beta-silicon nitride (#176), Os$_{Si}$, charge +2, spin 1, about Cs symmetry, nucleus: Os with 4 N at 1.81 to 1.89 Å, part of the defect and with the most spin by DD-PBE0 on HSE06 geometries (remark: transition-metal guests' couplings missed their lab check; the ground state is unsure; the orbital term is left out, and may be large; the isotropic part lacks core polarization) -> axial part b of the ¹⁸⁹Os hyperfine interaction (A∥ = a$_{iso}$ + 2b) -21.8 MHz
monoclinic HfO2 (P21/c), Os on Hf's site, charge +3, spin 1/2, about C1 symmetry, nucleus: Os with 7 O at 1.83 to 2.16 Å, part of the defect and with the most spin by PBEsol on HSE06 geometries (remark: transition-metal guests' couplings missed their lab check; the orbital term is left out, and may be large; the isotropic part lacks core polarization) -> axial part b of the ¹⁸⁹Os hyperfine interaction (A∥ = a$_{iso}$ + 2b) 72.7 MHz
zinc-blende gallium phosphide, Os$_{Ga}$, charge 0, spin 1/2, about C3v symmetry, nucleus: Os with 4 P at 2.27 to 2.30 Å, part of the defect and with the most spin by DFT-HSE06 (remark: transition-metal guests' couplings missed their lab check; the orbital term is left out, and may be large; the isotropic part lacks core polarization; in a test radical the isotropic part was over 25% off the all-electron value) -> axial part b of the ¹⁸⁹Os hyperfine interaction (A∥ = a$_{iso}$ + 2b) 92.6 MHz
tetragonal rutile tin dioxide, Os$_{Sn}$, charge +3, spin 1/2, about D2h symmetry, nucleus: Os with 6 O at 1.85 to 1.89 Å, part of the defect and with the most spin by PBEsol on HSE06 geometries (remark: transition-metal guests' couplings missed their lab check; the orbital term is left out, and may be large; the isotropic part lacks core polarization) -> axial part b of the ¹⁸⁹Os hyperfine interaction (A∥ = a$_{iso}$ + 2b) -66.2 MHz